## InGaAsSb (space group Cc)
DFT-r2SCAN results
D_calc: 5.553 g cm⁻³
average nearest-neighbor distance ⟨dNN⟩: 2.566 Å
a-axis lattice constant: 8.671 Å
cell length b: 8.670 Å
lattice constant c: 7.424 Å
cell angle beta (conventional cell): 125.2 °